Simulation summary

Compound  Space group  System  Functional  Remark  Result
silicon (100) surface (2×1) whose dimers each carry one hydrogen atom and one OH group, with all the groups on the same side of the row  -  Cl atom (bonded to Si of the surface) of reacted BCl3 (split into BCl2HO (with OH from the slab, with no bond to the surface) and Cl (on Si)), at a coverage of 0.85/nm²  HSE06 ΔSCF on r2SCAN+rVV10 geometries  not checked against measurements; other products may be lower  Cl 2p3/2 core-level shift with respect to B-bound Cl in gaseous BCl3 -3.29 eV
Rh  Fm-3m  Cl trapped at a vacancy  r2SCAN  not checked against measurements; the small cell strains the interstitial, raising its energy  common logarithm of the vacancy content per matrix atom that puts half of the Cl in Cl–vacancy complexes at 100 °C -61.5; common logarithm of the vacancy content per matrix atom that puts half of the Cl in Cl–vacancy complexes at 400 °C -35.1; common logarithm of the vacancy content per matrix atom that puts half of the Cl in Cl–vacancy complexes at 800 °C -22.9
gas-phase reaction PdCl2(tmeda) → PdCl(tmeda) + Cl  -  tmeda: tetramethylethylenediamine  PBE0-D3(BJ)  not checked against measurements  bond dissociation enthalpy, ΔH_298 328.1 kJ/mol; molar reaction entropy Δ_rS_m at 298 K and 1 bar 163 J/(mol K)
Zr5Pd9P7  Amm2  r2SCAN structure, axes a < c < b  HSE06  -  mean Fermi velocity v_F 2.79 ×10⁵ m/s
aluminum antimonide (AlSb)  F-43m  coherent twin boundary with (111) as the twin plane, rotation twin, n = 2×10²⁰ cm⁻³  LDA on r2SCAN geometries  not checked against measurements  fault energy per unit area 9.6 mJ/m²
a-WO3 with 4.1 OH/nm² (W native oxide model)  -  bis(ethylcyclopentadienyl)ruthenium adsorbed on a full inhibitor layer of trimethoxy(propyl)silane (bound by Si(nPr)(OMe)3 + H* → SiC5H13O2* + CH4O; 2.0 per nm²), less one molecule per cell,, cell footprint 1.46 nm², gas pressure set to 10 Pa  transition-state theory on HSE06-D3(BJ)//r2SCAN+rVV10  not checked against measurements; one patch of a glass that a learned potential made; with estimated vibrations  log10 of the equilibrium fractional coverage of the molecular (non-dissociated) precursor state at 250 °C, ignoring its reactions -3.9
the gas-phase dissociation SnClI⁻ → SnCl + I⁻  -  -  ωB97M-V//ωB97X-D3(BJ)  not checked against measurements  0 K dissociation energy 1.45 eV
CHCHC(O)CHCCHC* → CCHCCHCO* + C2H2* on Ni(111)  -  -  harmonic transition-state theory on rev-vdW-DF2  this method missed its lab check on barriers  log10 k_f(200 °C) in s⁻¹ 7.2; log10 k_f(300 °C) in s⁻¹ 8.2; log10 k_f(400 °C) in s⁻¹ 9.0; log10 of the backward rate constant in site⁻¹ s⁻¹ at 300 °C and unit coverages 3.9
In-Ga-Zn oxide (amorphous, 2:1:1 metal atomic ratio)  -  O atom (bonded to 2 In, 1 Ga and 1 Zn; 3.60 Å from the defect) at an O vacancy (charge +2; the missing O was bonded to 2 In, 1 Ga and 1 Zn; nearest metals Zn at 2.2 Å, Ga at 2.4 Å, In at 2.4 Å, In at 2.6 Å and Zn at 3.5 Å)  LAK on r2SCAN geometries  such values missed their lab check; a learned potential made the glass; the sign means little, as η is near 1  electric quadrupole coupling constant C_Q of the O-17 nucleus -2.00 MHz
clean monoclinic HfO2(-111) surface  -  C atom (bonded to 3 H and C; 1.8 Å above the adsorbate-free surface's top heavy atom) of intact adsorbed GaEt3, at a coverage of 0.76/nm²  HSE06 ΔSCF on r2SCAN+rVV10 geometries  its lab check passed, but had no case like this  C 1s XPS binding energy referred to the vacuum level of the surface before adsorption and calibrated to a single measured peak 289.73 eV
platinum(II,IV) oxide (Pt3O4)  Pm-3n  -  r2SCAN+rVV10//rev-vdW-DF2  open d shells are described poorly without a U; only collinear orders in a small cell were searched  total magnetic moment per formula unit 0.26 μB; largest site-resolved magnetic moment 0.06 μB
ruthenium (Ru)  P6_3/mmc  (10-15) slab, outer planes as cut: Ru/Ru/Ru/Ru at depths of 0.0/0.1/0.8/0.9 Å  r2SCAN+rVV10//rev-vdW-DF2  not checked against measurements  surface energy 3.63 J/m^2
4H-silicon carbide  -  Ag interstitial defect, most stable configuration of each charge state  HSE06  not checked against measurements  lowest of the three principal elastic dipole components, charge +1, Fermi level pinned to the VBM (positive = lattice dilation) 21.9 eV; middle of the three eigenvalues of the elastic dipole P, charge state q = +1, Fermi level pinned at the VBM, P > 0 for expansion 29.2 eV; largest eigenvalue of the defect force-dipole tensor at charge +1, with the Fermi level at the valence band edge (positive when the defect expands the lattice) 29.2 eV
amorphous ternary oxide containing indium and zinc in a mole ratio of 1 to 1  -  H atom (neighbours Zn at 1.76 Å (which has 4 O), Zn at 1.85 Å (4 O); nearest O at 2.41 and 2.43 Å) with the most spin in its sphere at interstitial H (charge 0; as H on metal; nearest metals Zn at 1.8 Å, Zn at 1.8 Å, In at 3.6 Å, In at 3.6 Å and Zn at 3.6 Å)  r2SCAN  a learned potential made the glass; this form is never the stable one in HSE06  s-like net spin within the atom's PAW radius 0.210 electrons
aqueous cleavage of the Si-H bond of Si-H on the dimer of a nine-atom cage cut from Si(100) and capped with H (a cluster model of silicon) by F⁻  -  associative attack at 1 molar etchant, with 3 more water molecules included explicitly  r2SCAN-D4/SMD//B3LYP-D4  this method missed its lab check  Gibbs free energy of the product complex relative to the separated reactants at 25 °C -11.0 kJ/mol
adatom of F on free-standing pentagonal monolayer PdS2  -  -  r2SCAN+rVV10  such values missed their lab check  E(1+/0) - E_VBM 0.27 eV; E_CBM - E(1+/0) 1.17 eV; ε(+1/0) vs. vacuum -5.49 eV; E(0/1-) - E_VBM 0.97 eV; E_CBM - E(0/1-) 0.46 eV; ε(0/-1) vs. vacuum -4.78 eV